First-principles data

Formula, Symmetry, System, experiment, Method, Remark, Calculated energy band gap [eV]
cubic NaMoTl2F6, Fm-3m, -, -, sX-LDA, -, 2.97
tetragonal Ti4CoZn3, P4/mmm, -, -, HSE12, -, 0.00
monoclinic La4PdAuSn8, Cm, -, -, DFT (r2SCAN), -, 0.00
C7H9N, C2/c, -, -, SCC-DFTB+LJ (tight binding), -, 4.40
rhombohedral SrCa2Ga4O9, R32, -, -, GW (G₀W₀@PBE), -, 4.14
monoclinic C12H9NOS2, P2_1/c, -, -, DD-r2SCANH, -, 4.63
tetragonal ordered BaIn2.5Al1.5, P-4m2, +1.5% isotropic strain within the (001) plane, -, DFT-LDA, -, 0.00
Mn2MoN, R3m, "+2% biaxial strain in the (11-20) plane, other dimensions held", -, PBEsol+DMFT, -, 0.00
trigonal PbBi2O6, P-31m, -, "optical gap = 1.92 eV (PbSb2O6 type, diffuse reflectance)", r2SCAN0, -, 2.34
triclinic NaZnCdInS4, P1, ordered P1 structure with 80% unlike-atom pairs, -, hybrid DFT (HSE06), -, 2.00
titanite-type CaGe2O5, C2/c, -, -, hybrid DFT (HSE06), -, 4.63
tetragonal ordered Sr0.5Ca0.5F2, P4/mmm, "under biaxial strain of -3% in the (001) plane, other dimensions fixed", -, DD-RSH-CAM, -, 13.32
VS2, P-3m1, on the lattice of SeS2, -, sX-LDA, -, 0.00
pyrite-type GeN2, Pa-3, -0.5% biaxial strain in the (001) plane, -, hybrid DFT (HSE06), -, 3.94
MnPd, P4/mmm, +1% biaxial strain in the (001) plane, -, EV93, not the ground state, 0.00
monoclinic C34H28N4, C2/m, -, -, HSE06+D3(BJ), -, 1.65
Nb8Co4SnSb3, Cm, "-3.6% biaxial strain in the (100) plane, other dimensions held", -, hybrid DFT (HSE06), -, 0.00
rhombohedral Al2PbZrO6, R3, -, -, QSGW, -, 5.46
monoclinic Sn2GeS3, C2/c, same cell size and shape as Sn2GeSe3, -, hybrid DFT (HSE06), -, 0.40
tetragonal TaCo2Al5, I4/mmm, at 6 gigapascals, -, PBEsol+DMFT, -, 0.00
tetragonal Sr4CaZn, P4/mmm, "under biaxial strain of -3.6% in the (001) plane, other dimensions fixed", -, hybrid DFT (HSE06), -, 0.00
CdZnHfSe4, I-4, -, -, TASK, -, 2.74
rhombohedral RuCu3Al3, R3m, +2% uniaxial deformation along [11-20], -, hybrid DFT (HSE06), -, 0.00
monoclinic ZrTi2V6, C2/m, same cell size and shape as ZrTi2Nb6, -, HISS, -, 0.00
KAg3HgC6N6, P312, -, -, evGW0@r2SCAN, -, 5.13
trigonal Ni2MoS2Se4, P3m1, -, -, hybrid DFT (HSE06), -, 0.00
orthorhombic ordered CdS0.6Te0.4, Imm2, -0.75% isotropic strain within the (010) plane, "CdS0.6Te0.4 (alloy): optical gap = 1.54 eV (film, direct allowed transition, Tauc plot)", DFT (PBEsol), -, 0.18
trigonal CuNi2InSb, P3m1, -, -, mBEEF, -, 0.00
tetragonal RhNi3Cu4, I4/mmm, at 20 gigapascals, -, DFT (r2SCAN), -, 0.00
monoclinic Ba2UP2O10, C2/m, +2.25% isotropic strain within the (100) plane, -, hybrid DFT (HSE06), -, 4.33
rhombohedral Ti5Al2C3, R-3m, -1% uniaxial deformation along [11-20], -, hybrid DFT (HSE06), -, 0.00
monoclinic Cu3AgZn2Si2Te8, C2, "under biaxial strain of +1% in the (010) plane, other dimensions fixed", -, DFT (r2SCAN), -, 0.43